| Crystal | Space group | Case | Functional | Remark | Result |
|---|---|---|---|---|---|
| orthorhombic NiPSe | Pmn2₁ | - | r2SCAN | - | volume 15.8 Å³/atom |
| tetragonal InLaAgSr | P4mm | on the lattice of SrMgLaIn | HSE06 | - | density of states within about 0.2 eV of the Fermi level 0.643 states/eV per atom |
| monoclinic AlCl₂I | C2/m | - | MACE-MPA-0+D3(BJ) (machine-learned potential) | - | volume 34.0 Å³/atom |
| orthorhombic Al₄NAs₃ | Amm2 | +3% biaxial strain in the (010) plane | HSE06 | - | energy relative to the unstrained cell 17.67 meV/atom; mean in-plane stress, positive in tension 4.755 GPa |
| cubic HfY₃O | Pm3̄m | - | SevenNet-l3i5 (machine-learned potential) | - | longitudinal speed of sound in a polycrystal 4.221 km/s; transverse speed of sound in a polycrystal 1.960 km/s; elastic Debye temperature 234.8 K |
| orthorhombic NiCoRuW | Pmmm | +3% biaxial strain in the (001) plane | r2SCAN | - | density of states within about 0.2 eV of the Fermi level 0.692 states/eV per atom; mean Fermi velocity 3.540 10⁵ m/s; spin polarisation near the Fermi level 23.61 %; largest spin moment on one atom 1.418 μB; energy relative to the unstrained cell 27.09 meV/atom; mean in-plane stress, positive in tension 10.42 GPa |
| tetragonal ordered In₀.₅Al₁.₅Ru | P4/mmm | - | r2SCAN | - | density 7.282 g/cm³; mean distance to the nearest neighbour 2.607 Å; lattice constant a 3.122 Å; lattice constant c 9.306 Å; mean distance from the In site to its 14 nearest neighbours 3.029 Å |
| monoclinic CdZnMgSe₃ | P2₁ | - | LDA | - | electron effective mass 0.12 m_e |
| TlSnI3 | R-3 | - | PBEsol | - | lowest optical phonon at the zone centre (negative if imaginary) 19.20 cm⁻¹ |
| monoclinic Ag₅YBa₂S₆ | C2/m | +0.5% biaxial strain in the (010) plane | r2SCAN0 | - | calculated smallest direct gap 3.204 eV |
| tetragonal BiCd₄Na₂K₂As₃ | I4mm | - | PBEsol | - | volume 26.8 Å³/atom |
| rhombohedral FeCe₂KO₆ | R3̄ | - | PBEsol | - | bulk modulus 65 GPa |
| NbTiSi4 | Amm2 | - | LAK | - | volume 14.7 Å³/atom |
| tetragonal Cd₂GeSe₄ | I4̄ | - | LDA | - | formation energy -0.41 eV/atom |
| triclinic ordered BaAs₂.₂₅P₀.₇₅ | P1 | - | LDA | doubtful: it includes the strain energy of another functional's geometry | energy of mixing from BaP3 and BaAs3 in the P21/c structure 0.764 meV/atom |
| monoclinic Ag₂CuNi₉ | C2/m | - | PBEsol | doubtful: it relaxed to a cell whose proportions differ from the given one's by over 8% | magnetic moment 0.42 μB/atom |